{"formula": "ordered Zr2Si0.5Ge0.5AsTe2", "sg": "I-42m, tetragonal", "xc": "rev-vdW-DF2", "remark": "doubtful: the cells may differ in a second way, such as a distortion that only some of them made, so their differences needn't come from the stated change", "energy of mixing from Zr2GeAsTe2 and Zr2SiAsTe2 in the P-4m2 structure [meV/atom]": 9.448}